First-principles data

| Formula | Symmetry | Functional | Resistivity times mean free path along worst axis [×10⁻¹⁶ Ω m²] |
|---|---|---|---|
| CaPt₅As₂ | Immm, No. 71 | r2SCAN | 27.0 |